Computed values

thermal ALD of HfSi on Si-terminated HfSi(210) (setting with b < c < a) by sequential exposure to Hf(N(CH3)2)4, Si2Cl6 and finally H2, doses: 10 Pa for 2 s then 100 Pa for 10 s then 100 Pa for 10 s, with 5 s purges
functional: a mean-field microkinetic model on rev-vdW-DF2 (worse than guessing on published processes)
remark: this model missed its lab check; growth from the precursor alone may be false; the model has no sink for the precursor's carbon, so any that stays limits growth; whether it grows is reversed if a metal atom can join or leave the film with one halogen; saturation is unsure, as dense layers rebuild the surface; self-limited growth, off the film's composition; the amount may depend on the film's assumed reach
net Hf GPC at 400 °C: 4.4 atoms/nm²
net Si GPC at 400 °C: 2.8 atoms/nm²